Simulation summary

When the reaction NH* → N* + H* (decomposition of an adsorbed fragment; the group's H moves to a surface Ge atom that is bonded to its site) bridging neighbouring atoms of two dimers in one row (Ge and Ge) on otherwise uncovered germanium (001) surface with 2×1 periodicity (surface cell area 2.56 nm²) is calculated with r2SCAN+rVV10 (remark: the surface rearranged as it relaxed), the d(H–Ge) at the TS (bond formed) is 1.69 angstrom, the d(N–H) at the TS (bond cleaved) is 1.80 angstrom and the lower bound on the imaginary frequency of the transition state is 1076 cm-1.